{"formula": "otherwise H-terminated Si(110)", "case": "band of the Si-H stretch of SiH bonded to Ge and two Si (one mode per cell) beside the reacting site before the step AsH3(g) → AsH2* + H* (at two bonded surface atoms (bare Ge and bare Ge)), 1.3 nm² cell", "xc": "r2SCAN+rVV10", "remark": "not checked against measurements", "per-cell infrared absorption intensity for light polarized normal to the surface [km/mol]": 5.1}